Computed values

bare NiAl(110), surface Al atom (bonded to 6 Ni and 2 Al, and to 2 F of the adsorbate; 0.5 Å above the adsorbate-free surface's top heavy atom) beside reacted WF6 (split into F5W (on Al and Ni) and F (on Al)), coverage 1.08 per nm² / r2SCAN+rVV10 (remark: other products may be lower) / smallest bonded Al–Ni distance 2.50 Å / max. Al-Ni bond distance 2.93 Å / shortest Al–Al bond 2.86 Å / Al-Al bond length (max) 2.97 Å / shortest Al–F_ads bond distance 1.83 Å / Al-F bond length to adsorbate (max) 1.93 Å